Computed values

Calculations on CoPtP (space group P4/nmm) with r2SCAN meta-GGA yield a ΔEf of -0.42 eV per atom.
Calculations on C8H20N6NiS2 (space group P-1) with r²SCAN+rVV10 yield a principal EFG component Vzz at the Ni site of -16.8 ×10²¹ V/m², an asymmetry parameter of the electric field gradient at Ni of 0.83, a Ni quadrupolar coupling constant CQ (absolute value) of 66.0 MHz, a maximum nickel nuclear quadrupole resonance (NQR) frequency of 36.6 MHz, a principal EFG component Vzz at the S site of 18.6 ×10²¹ V/m² and an asymmetry parameter of the electric field gradient at S of 0.35.
With r2SCAN meta-GGA, we obtain for CuPdSe (space group C2/m) (remark: metallic, and in good metals electrons carry most of the heat) a B/G of 4.13, a P-wave velocity VP of 3.94 km/s, a shear sound velocity of 1.69 km/s, a mean sound speed of 1.91 km/s, a characteristic Debye temperature Θ of 224 K and a minimum lattice contribution to the thermal conductivity of 0.63 W/(m·K).
Calculations on Y6AlSe3S2 (space group C2/m) with r2SCAN meta-GGA yield a calculated Eg of 0.00 eV.
With r2SCAN meta-GGA, we obtain for Hf2TiGa (space group P4/mmm) a Ti quadrupolar coupling constant CQ (absolute value) of 23.0 MHz, a maximum titanium nuclear quadrupole resonance (NQR) frequency of 4.93 MHz, a principal EFG component Vzz at the Ga site of -1.58 ×10²¹ V/m², an asymmetry parameter of the electric field gradient at Ga of 0.15, a Ga quadrupolar coupling constant CQ (absolute value) of 6.54 MHz and a maximum gallium nuclear quadrupole resonance (NQR) frequency of 3.29 MHz.
With HSE06 hybrid DFT, we obtain for Zr2At3Br3 (space group P-62m) a calculated Eg of 0.79 eV.
Calculations on FeCoPt2 (space group P4/mmm) with r2SCAN meta-GGA yield a ΔEf of -0.29 eV per atom.
Calculations on SrCuP2 (space group Fmm2) with r2SCAN meta-GGA yield a reflectance trough wavelength of 460 nm and a R at the reflectance dip of 30 %.